With transition-state theory on r2SCAN+rVV10, we obtain for the reaction O-H* + MoCl5 → O-MoCl4* + HCl at a full inhibitor layer of benzotriazole (bound by benzotriazole + OH* → C6H4N3* + H2O; 3.6 per nm²) on amorphous Al2O3 film surface with an areal OH density of 7.2/nm² (1.11 nm² cell, gas at 10 Pa) (remark: not checked against measurements; a structure isn't fully relaxed; from a constrained structure, not a true saddle; one patch of a glass that a learned potential made; the slab has a lower form; with estimated vibrations) a log10 of the forward prefactor in s⁻¹ at 400 °C, with the adsorbed state as the initial state of 10.3 and a base-10 logarithm of the unimolecular rate constant from the adsorbed state in s⁻¹ at 400 °C of -19.4.
With transition-state theory on r2SCAN+rVV10, we obtain for the reaction [C6H17N2Si]* + Hf(NEtMe)4 → NEtMe* + [C6H17N2Si]Hf(NEtMe)3* (Hf(NEtMe)4 = tetrakis(ethylmethylamido)hafnium) at a full inhibitor layer of bis(dimethylamino)dimethylsilane (bound by SiMe2(NMe2)2 → SiC6H17N2* + ½ H2; 1.9 per nm²) on bare Ru(0001) (1.57 nm² cell, gas at 10 Pa) (remark: not checked against measurements; from a constrained structure, not a true saddle; with estimated vibrations) a log10 of the forward prefactor in s⁻¹ at 250 °C, with the adsorbed state as the initial state of 9.7 and a base-10 logarithm of the unimolecular rate constant from the adsorbed state in s⁻¹ at 250 °C of -19.5.
Calculations on the reaction [C2F3O2]* + HfCl4 → Cl* + [C2F3O2]HfCl3 at a full inhibitor layer of CF3COOH (bound by CF3COOH + NH2* → C2O2F3* + NH3; 3.4 per nm²), less one molecule per cell, on amorphous Si3N4 film surface with NH2 and NH site densities of 4.3 and 4.3 nm⁻², respectively (1.16 nm² cell, gas at 10 Pa) with transition-state theory on r2SCAN+rVV10 (remark: not checked against measurements; its edge-sharing tetrahedra may be unusually reactive; one patch of a glass that a learned potential made; the slab has a lower form; with estimated vibrations) yield a log10 of the forward prefactor in s⁻¹ at 250 °C, with the adsorbed state as the initial state of 13.1 and a base-10 logarithm of the unimolecular rate constant from the adsorbed state in s⁻¹ at 250 °C of -6.6.
With transition-state theory on r2SCAN+rVV10, we obtain for the reaction C-H* + RuO4 → C-(RuO4·H)* at a full inhibitor layer of bis(dimethylamino)dimethylsilane (bound by SiMe2(NMe2)2 + H* → SiC4H12N* + C2H7N; 0.7 per nm²) on methylated amorphous SiO2 with 2.8 Si-CH3/nm² and 1.4 OH/nm² (model of SiOCH) (1.45 nm² cell, gas at 10 Pa) (remark: not checked against measurements; one patch of a glass that a learned potential made; the slab may have a lower form; with estimated vibrations) a log10 of the forward prefactor in s⁻¹ at 250 °C, with the adsorbed state as the initial state of 11.4 and a base-10 logarithm of the unimolecular rate constant from the adsorbed state in s⁻¹ at 250 °C of -0.9.
Calculations on the reaction [C5H7O2]* + Hf(MeCp)2Me(OMe) → Me* + [C5H7O2]Hf(MeCp)2(OMe)* (Hf(MeCp)2Me(OMe) = methoxo(methyl)bis(methylcyclopentadienyl)hafnium) at a full inhibitor layer of acetylacetone (enol) (bound by Hacac → C5H7O2* + ½ H2; 2.7 per nm²) on clean W(110) (1.48 nm² cell, gas at 10 Pa) with transition-state theory on r2SCAN+rVV10 (remark: not checked against measurements; an unconfirmed saddle; with estimated vibrations) yield a log10 of the forward prefactor in s⁻¹ at 250 °C, with the adsorbed state as the initial state of 9.7 and a base-10 logarithm of the unimolecular rate constant from the adsorbed state in s⁻¹ at 250 °C of -17.1.
With transition-state theory on r2SCAN+rVV10, we obtain for the reaction Mo(C6H6)2 → C12H11Mo* + H* (by C-H scission, on the surface's metal atoms) at a full inhibitor layer of acetylacetone (enol) (bound by Hacac → C5H7O2* + ½ H2; 3.4 per nm²) on clean TiN(100) (1.78 nm² cell, gas at 10 Pa) (remark: not checked against measurements; from a constrained structure, not a true saddle; its electronic state is in doubt; with estimated vibrations) a log10 of the forward prefactor in s⁻¹ at 250 °C, with the adsorbed state as the initial state of 12.7 and a base-10 logarithm of the unimolecular rate constant from the adsorbed state in s⁻¹ at 250 °C of -37.4.
Calculations on the reaction O-H* + Ru(cymene)(chd) → O-Ru(chd)(cymene·H)* (Ru(cymene)(chd) = (1,3-cyclohexadiene)(p-cymene)ruthenium) on amorphous HfO2 with 6.7 OH per nm² (1.19 nm² cell, gas at 10 Pa) with transition-state theory on r2SCAN+rVV10 (remark: this method missed its lab check on sticking probabilities; a lower path may exist; one patch of a glass that a learned potential made; with estimated vibrations) yield a log10 of the forward prefactor in s⁻¹ at 250 °C, with the adsorbed state as the initial state of 11.9 and a base-10 logarithm of the unimolecular rate constant from the adsorbed state in s⁻¹ at 250 °C of -2.2.
Calculations on the reaction [C5H7O2]* + MoCp2H2 → H* + [C5H7O2]MoH(C5H5)2* (MoCp2H2 = bis(cyclopentadienyl)dihydridomolybdenum) at a full inhibitor layer of acetylacetone (enol) (bound by Hacac → C5H7O2* + ½ H2; 3.3 per nm²) on clean Mo(110) (1.54 nm² cell, gas at 10 Pa) with transition-state theory on r2SCAN+rVV10 (remark: not checked against measurements; from a constrained structure, not a true saddle; its electronic state is in doubt; with estimated vibrations) yield a log10 of the forward prefactor in s⁻¹ at 250 °C, with the adsorbed state as the initial state of 11.9 and a base-10 logarithm of the unimolecular rate constant from the adsorbed state in s⁻¹ at 250 °C of -49.0.